compound & case & method & remark & harmonic vibrational frequency [cm^-1] \\
\hline
amorphous SiO$_2$ surface with 4.1 OH groups per nm² & band of the O-H stretch of hydrogen-bonded OH bonded to Hf and Si (one mode per cell) at the reacting site after the step O-H* + (O)2Hf(NEtMe)2* → (O)3Hf(NEtMe)* + HNEtMe (earlier: Hf(NEtMe)4 binds at O-H and loses NEtMe as HNEtMe, then the grafted group loses NEtMe as HNEtMe to another O-H), 1.5 nm² supercell & rev-vdW-DF2 & such values missed their lab check in r2SCAN+rVV10; one small patch, and a learned potential made the glass; the product may have lower forms & 3431 \\